{"formula": "Zr-Cu compound ZrCu", "sg": "Pm-3m", "xc": "r²SCAN", "plasma frequency [eV]": 4.52, "rms Fermi velocity [×10⁵ m/s]": 5.12, "resistivity times mean free path [×10⁻¹⁶ Ω m²]": 13.0, "spin polarisation of current [%]": -46}
{"formula": "Ba6Mg5In", "sg": "Immm", "xc": "r²SCAN", "plasma frequency [eV]": 2.80, "rms Fermi velocity [×10⁵ m/s]": 3.99, "resistivity times mean free path [×10⁻¹⁶ Ω m²]": 26.7, "lowest plasma frequency [eV]": 2.49, "highest plasma frequency [eV]": 2.97, "resistivity times mean free path along best axis [×10⁻¹⁶ Ω m²]": 24.7}
{"formula": "scandium gallium sulfide Sc2GaS4", "sg": "Fd-3m", "xc": "r²SCAN", "plasma frequency [eV]": 2.37, "rms Fermi velocity [×10⁵ m/s]": 4.05, "resistivity times mean free path [×10⁻¹⁶ Ω m²]": 37.4}
{"formula": "Sr-Zn-Al compound Sr2ZnAl", "sg": "P21/m", "xc": "r²SCAN", "plasma frequency [eV]": 3.09, "rms Fermi velocity [×10⁵ m/s]": 4.73, "resistivity times mean free path [×10⁻¹⁶ Ω m²]": 25.6, "lowest plasma frequency [eV]": 1.98, "highest plasma frequency [eV]": 4.18, "resistivity times mean free path along best axis [×10⁻¹⁶ Ω m²]": 14.3}
{"formula": "Sr-Ag-Sn compound Sr5Ag2Sn", "sg": "I4/mcm", "xc": "r²SCAN", "plasma frequency [eV]": 1.73, "rms Fermi velocity [×10⁵ m/s]": 2.90, "resistivity times mean free path [×10⁻¹⁶ Ω m²]": 51.7, "lowest plasma frequency [eV]": 1.71, "highest plasma frequency [eV]": 1.76, "resistivity times mean free path along best axis [×10⁻¹⁶ Ω m²]": 51.4}
{"formula": "Sr3Fe2O7", "sg": "I4/mmm", "xc": "r2SCAN+U", "plasma frequency [eV]": 2.32, "rms Fermi velocity [×10⁵ m/s]": 5.68, "resistivity times mean free path [×10⁻¹⁶ Ω m²]": 57.9, "lowest plasma frequency [eV]": 0.67, "highest plasma frequency [eV]": 2.81, "resistivity times mean free path along best axis [×10⁻¹⁶ Ω m²]": 40.6}
{"formula": "La-Ru-Pt compound La4RuPt2", "sg": "Pbam", "xc": "r²SCAN", "plasma frequency [eV]": 2.39, "rms Fermi velocity [×10⁵ m/s]": 3.25, "resistivity times mean free path [×10⁻¹⁶ Ω m²]": 30.7, "lowest plasma frequency [eV]": 2.32, "highest plasma frequency [eV]": 2.42, "resistivity times mean free path along best axis [×10⁻¹⁶ Ω m²]": 29.5}
{"formula": "La4AuGaN", "sg": "Cmcm", "xc": "r²SCAN", "plasma frequency [eV]": 1.92, "rms Fermi velocity [×10⁵ m/s]": 2.04, "resistivity times mean free path [×10⁻¹⁶ Ω m²]": 30.0, "lowest plasma frequency [eV]": 0.95, "highest plasma frequency [eV]": 2.28, "resistivity times mean free path along best axis [×10⁻¹⁶ Ω m²]": 21.4}
{"formula": "dysprosium platinum aluminum silicide Dy2PtAl6Si4", "sg": "R-3m", "xc": "r²SCAN", "plasma frequency [eV]": 4.00, "rms Fermi velocity [×10⁵ m/s]": 7.41, "resistivity times mean free path [×10⁻¹⁶ Ω m²]": 24.0, "lowest plasma frequency [eV]": 1.95, "highest plasma frequency [eV]": 4.70, "resistivity times mean free path along best axis [×10⁻¹⁶ Ω m²]": 17.6}
{"formula": "Sr-Pt-Au-Sn compound Sr2Pt4AuSn3", "sg": "P-4m2", "xc": "r²SCAN", "plasma frequency [eV]": 4.71, "rms Fermi velocity [×10⁵ m/s]": 6.63, "resistivity times mean free path [×10⁻¹⁶ Ω m²]": 15.0, "lowest plasma frequency [eV]": 3.47, "highest plasma frequency [eV]": 5.22, "resistivity times mean free path along best axis [×10⁻¹⁶ Ω m²]": 12.2}
{"formula": "TiMnCo2Ir2Ga2", "sg": "P-4m2", "xc": "r²SCAN", "plasma frequency [eV]": 2.58, "rms Fermi velocity [×10⁵ m/s]": 3.97, "resistivity times mean free path [×10⁻¹⁶ Ω m²]": 30.5, "lowest plasma frequency [eV]": 2.03, "highest plasma frequency [eV]": 2.81, "resistivity times mean free path along best axis [×10⁻¹⁶ Ω m²]": 26.3}
{"formula": "Ca-Pt-Zn compound Ca8Pt2Zn", "sg": "Cm", "xc": "r²SCAN", "plasma frequency [eV]": 2.26, "rms Fermi velocity [×10⁵ m/s]": 2.96, "resistivity times mean free path [×10⁻¹⁶ Ω m²]": 31.0, "lowest plasma frequency [eV]": 2.12, "highest plasma frequency [eV]": 2.46, "resistivity times mean free path along best axis [×10⁻¹⁶ Ω m²]": 26.6}
{"formula": "Ba-Mg-Pd-Ag compound BaMgPdAg", "sg": "R3m", "xc": "r²SCAN", "plasma frequency [eV]": 4.25, "rms Fermi velocity [×10⁵ m/s]": 7.32, "resistivity times mean free path [×10⁻¹⁶ Ω m²]": 21.0, "lowest plasma frequency [eV]": 3.00, "highest plasma frequency [eV]": 4.75, "resistivity times mean free path along best axis [×10⁻¹⁶ Ω m²]": 18.0}
{"formula": "chromium manganese silicide Cr2MnSi6", "sg": "C222", "xc": "r²SCAN", "plasma frequency [eV]": 1.03, "rms Fermi velocity [×10⁵ m/s]": 1.31, "resistivity times mean free path [×10⁻¹⁶ Ω m²]": 64.6, "lowest plasma frequency [eV]": 0.77, "highest plasma frequency [eV]": 1.17, "resistivity times mean free path along best axis [×10⁻¹⁶ Ω m²]": 51.1}
{"formula": "barium palladium platinum germanide BaPdPtGe2", "sg": "I-4m2", "xc": "r²SCAN", "plasma frequency [eV]": 4.61, "rms Fermi velocity [×10⁵ m/s]": 5.85, "resistivity times mean free path [×10⁻¹⁶ Ω m²]": 14.3, "lowest plasma frequency [eV]": 3.47, "highest plasma frequency [eV]": 5.08, "resistivity times mean free path along best axis [×10⁻¹⁶ Ω m²]": 11.2}
{"formula": "yttrium iron nickel silicide Y2FeNiSi4", "sg": "Amm2", "xc": "r²SCAN", "plasma frequency [eV]": 3.03, "rms Fermi velocity [×10⁵ m/s]": 3.78, "resistivity times mean free path [×10⁻¹⁶ Ω m²]": 21.1, "lowest plasma frequency [eV]": 1.83, "highest plasma frequency [eV]": 3.64, "resistivity times mean free path along best axis [×10⁻¹⁶ Ω m²]": 14.3}
{"formula": "Cu-Au-In compound Cu5Au5In2", "sg": "C2/m", "xc": "r²SCAN", "plasma frequency [eV]": 7.08, "rms Fermi velocity [×10⁵ m/s]": 10.3, "resistivity times mean free path [×10⁻¹⁶ Ω m²]": 10.4, "lowest plasma frequency [eV]": 6.82, "highest plasma frequency [eV]": 7.38, "resistivity times mean free path along best axis [×10⁻¹⁶ Ω m²]": 9.81}
{"formula": "Nb2Ni2GeSi", "sg": "Pmc21", "xc": "r²SCAN", "plasma frequency [eV]": 2.47, "rms Fermi velocity [×10⁵ m/s]": 2.27, "resistivity times mean free path [×10⁻¹⁶ Ω m²]": 19.6, "lowest plasma frequency [eV]": 1.95, "highest plasma frequency [eV]": 2.91, "resistivity times mean free path along best axis [×10⁻¹⁶ Ω m²]": 13.5}
{"formula": "Mg-Pd-Pt compound MgPd6Pt5", "sg": "Cmmm", "xc": "r²SCAN", "plasma frequency [eV]": 4.53, "rms Fermi velocity [×10⁵ m/s]": 3.20, "resistivity times mean free path [×10⁻¹⁶ Ω m²]": 9.36, "lowest plasma frequency [eV]": 4.05, "highest plasma frequency [eV]": 4.91, "resistivity times mean free path along best axis [×10⁻¹⁶ Ω m²]": 8.19}
{"formula": "Zr2As2SeS", "sg": "Imm2", "xc": "r²SCAN", "plasma frequency [eV]": 1.46, "rms Fermi velocity [×10⁵ m/s]": 3.30, "resistivity times mean free path [×10⁻¹⁶ Ω m²]": 87.5, "lowest plasma frequency [eV]": 0.76, "highest plasma frequency [eV]": 2.27, "resistivity times mean free path along best axis [×10⁻¹⁶ Ω m²]": 38.8}
{"formula": "Hf-Pd-Pt compound HfPd4Pt4", "sg": "I4/mmm", "xc": "r²SCAN", "plasma frequency [eV]": 5.16, "rms Fermi velocity [×10⁵ m/s]": 3.70, "resistivity times mean free path [×10⁻¹⁶ Ω m²]": 8.43, "lowest plasma frequency [eV]": 4.81, "highest plasma frequency [eV]": 5.32, "resistivity times mean free path along best axis [×10⁻¹⁶ Ω m²]": 8.26}
{"formula": "Mg2Au9Zn", "sg": "P4/mmm", "xc": "r²SCAN", "plasma frequency [eV]": 7.69, "rms Fermi velocity [×10⁵ m/s]": 11.4, "resistivity times mean free path [×10⁻¹⁶ Ω m²]": 9.71, "lowest plasma frequency [eV]": 7.69, "highest plasma frequency [eV]": 7.70, "resistivity times mean free path along best axis [×10⁻¹⁶ Ω m²]": 9.67}
{"formula": "iron germanide Fe3Ge4", "sg": "C2/m", "xc": "r²SCAN", "plasma frequency [eV]": 2.55, "rms Fermi velocity [×10⁵ m/s]": 3.23, "resistivity times mean free path [×10⁻¹⁶ Ω m²]": 26.7, "lowest plasma frequency [eV]": 1.61, "highest plasma frequency [eV]": 3.35, "resistivity times mean free path along best axis [×10⁻¹⁶ Ω m²]": 16.6}
{"formula": "Rb2CePaTe4", "sg": "P2/m", "xc": "r2SCAN+rVV10", "plasma frequency [eV]": 0.66, "rms Fermi velocity [×10⁵ m/s]": 1.79, "resistivity times mean free path [×10⁻¹⁶ Ω m²]": 219, "lowest plasma frequency [eV]": 0.52, "highest plasma frequency [eV]": 0.79, "resistivity times mean free path along best axis [×10⁻¹⁶ Ω m²]": 158}
{"formula": "Ti-Rh-Pt compound TiRhPt3", "sg": "C2/m", "xc": "r²SCAN", "plasma frequency [eV]": 3.10, "rms Fermi velocity [×10⁵ m/s]": 2.48, "resistivity times mean free path [×10⁻¹⁶ Ω m²]": 14.9, "lowest plasma frequency [eV]": 2.84, "highest plasma frequency [eV]": 3.25, "resistivity times mean free path along best axis [×10⁻¹⁶ Ω m²]": 13.5}
{"formula": "Au-Zn-Al compound Au5Zn2Al", "sg": "Pbam", "xc": "r²SCAN", "plasma frequency [eV]": 7.50, "rms Fermi velocity [×10⁵ m/s]": 12.0, "resistivity times mean free path [×10⁻¹⁶ Ω m²]": 10.8, "lowest plasma frequency [eV]": 7.23, "highest plasma frequency [eV]": 7.82, "resistivity times mean free path along best axis [×10⁻¹⁶ Ω m²]": 10.1}
{"formula": "HfTiRh", "sg": "P4/nmm", "xc": "r²SCAN", "plasma frequency [eV]": 3.62, "rms Fermi velocity [×10⁵ m/s]": 4.02, "resistivity times mean free path [×10⁻¹⁶ Ω m²]": 16.0, "lowest plasma frequency [eV]": 3.07, "highest plasma frequency [eV]": 3.87, "resistivity times mean free path along best axis [×10⁻¹⁶ Ω m²]": 14.2}
{"formula": "Y-Fe-Al compound YFeAl4", "sg": "P21/m", "xc": "r²SCAN", "plasma frequency [eV]": 2.16, "rms Fermi velocity [×10⁵ m/s]": 3.19, "resistivity times mean free path [×10⁻¹⁶ Ω m²]": 36.7, "lowest plasma frequency [eV]": 1.94, "highest plasma frequency [eV]": 2.32, "resistivity times mean free path along best axis [×10⁻¹⁶ Ω m²]": 33.4}
{"formula": "TiV2Ir5", "sg": "Pbam", "xc": "r²SCAN", "plasma frequency [eV]": 3.11, "rms Fermi velocity [×10⁵ m/s]": 2.76, "resistivity times mean free path [×10⁻¹⁶ Ω m²]": 15.9, "lowest plasma frequency [eV]": 2.51, "highest plasma frequency [eV]": 3.53, "resistivity times mean free path along best axis [×10⁻¹⁶ Ω m²]": 12.4}
{"formula": "MnFeAl2", "sg": "Cmmm", "xc": "r²SCAN", "plasma frequency [eV]": 3.10, "rms Fermi velocity [×10⁵ m/s]": 3.62, "resistivity times mean free path [×10⁻¹⁶ Ω m²]": 19.8, "lowest plasma frequency [eV]": 2.83, "highest plasma frequency [eV]": 3.30, "resistivity times mean free path along best axis [×10⁻¹⁶ Ω m²]": 18.1}
{"formula": "Ti-Mo-Ir compound Ti2MoIr", "sg": "Fm-3m", "xc": "r²SCAN", "plasma frequency [eV]": 5.64, "rms Fermi velocity [×10⁵ m/s]": 4.16, "resistivity times mean free path [×10⁻¹⁶ Ω m²]": 7.75}
{"formula": "titanium aluminum antimonide Ti2AlSb3", "sg": "P-4m2", "xc": "r²SCAN", "plasma frequency [eV]": 3.40, "rms Fermi velocity [×10⁵ m/s]": 4.57, "resistivity times mean free path [×10⁻¹⁶ Ω m²]": 20.7, "lowest plasma frequency [eV]": 1.53, "highest plasma frequency [eV]": 4.02, "resistivity times mean free path along best axis [×10⁻¹⁶ Ω m²]": 14.9}